r2SCAN gives GeHf2N4 (space group I-42d) (remark: doubtful: the cell and its end members may not have kept one structure) an excess enthalpy over a mechanical mixture of I-43d Hf3N4 and I-43d Ge3N4 of 28.92 meV/atom.